crystal & symmetry & theory & bulk modulus K [GPa] \\
\hline
TiOsTe & F-43m, cubic & r²SCAN & 174 \\
V3PdN & Pm-3m, cubic & r²SCAN & 248 \\
ScIr2AuB2 & Cmmm, orthorhombic & GGA-PBEsol & 220 \\
FeRhF6 & R-3, rhombohedral & PET-OMat-S (machine-learned potential) & 35 \\
CaIn4Bi2 & C2/m, monoclinic & GGA-PBEsol & 44 \\
SrIrCuZn & R3m, rhombohedral & HSE & 67 \\
ZnInGaTe2Se2 & C2, monoclinic & GGA-PBEsol & 35 \\
W2Rh & Fd-3m, cubic & r²SCAN & 262 \\